First-principles data

rock salt barium monoxide by PBEsol → density 6.011 g/cm³, mean distance to the nearest neighbour 2.767 Å, lattice constant a 5.534 Å, mean distance from the O site to its 6 nearest neighbours 2.767 Å; vs expt.: density = 5.992 g/cm³, a = 5.53 Å (rock salt)
GeCP2H5I3 in Amm2, No. 38 by r2SCAN → density 2.854 g/cm³, mean distance to the nearest neighbour 1.784 Å, lattice constant a 7.164 Å, lattice constant b 8.276 Å, mean distance from the Ge site to its 2 nearest neighbours 2.667 Å
Mg3ZnSe4 in P-43m by PBE → density 3.617 g/cm³, mean distance to the nearest neighbour 2.538 Å, lattice constant a 5.930 Å, mean distance from the Mg site to its 4 nearest neighbours 2.588 Å
CdSCl in P21/m, No. 11 by PBE+D3(BJ) → density 4.464 g/cm³, mean distance to the nearest neighbour 2.520 Å, lattice constant a 4.060 Å, lattice constant b 4.723 Å, lattice constant c 7.086 Å, mean distance from the Cd site to its 2 nearest neighbours 2.569 Å
MoRhIr2 in P3m1, No. 156 by PBEsol → density 17.07 g/cm³, mean distance to the nearest neighbour 2.684 Å, lattice constant a 2.733 Å, lattice constant c 8.774 Å, mean distance from the Ir site to its 12 nearest neighbours 2.726 Å
CaPbHf2O6 in P4/mmm, No. 123 by PBEsol → density 8.533 g/cm³, mean distance to the nearest neighbour 2.208 Å, lattice constant a 5.777 Å, lattice constant c 4.084 Å, mean distance from the Hf site to its 6 nearest neighbours 2.043 Å
Na3RbF4 in Cmmm, Imma order with 42% unlike pairs by PBE → density 3.042 g/cm³, mean distance to the nearest neighbour 2.429 Å, lattice constant a 7.124 Å, lattice constant b 10.03 Å, lattice constant c 3.519 Å
Co in Fm-3m by PBE → density 8.974 g/cm³, mean distance to the nearest neighbour 2.489 Å, lattice constant a 3.520 Å, mean distance from the Co site to its 12 nearest neighbours 2.489 Å; vs expt.: density = 8.7 g/cm³ (β, 293 K), a = 3.544 Å (β, fcc, 298 K)
InPO3 in R3m, No. 160 by rev-vdW-DF2 → density 5.399 g/cm³, mean distance to the nearest neighbour 1.685 Å, lattice constant a 5.511 Å, lattice constant c 6.799 Å, mean distance from the In site to its 3 nearest neighbours 2.255 Å
GaAlSeO6 in P-421m by PBE → density 5.196 g/cm³, mean distance to the nearest neighbour 1.856 Å, lattice constant a 4.472 Å, lattice constant c 8.683 Å, mean distance from the Se site to its 6 nearest neighbours 1.834 Å
Ga2NSb in R3m by PBEsol → density 6.207 g/cm³, mean distance to the nearest neighbour 2.154 Å, lattice constant a 3.536 Å, lattice constant c 20.40 Å, mean distance from the N site to its 4 nearest neighbours 2.058 Å
PtNi3Al4 in P4/mmm, No. 123 by PBEsol → density 8.024 g/cm³, mean distance to the nearest neighbour 2.507 Å, lattice constant a 2.897 Å, lattice constant c 11.81 Å, mean distance from the Al site to its 14 nearest neighbours 2.694 Å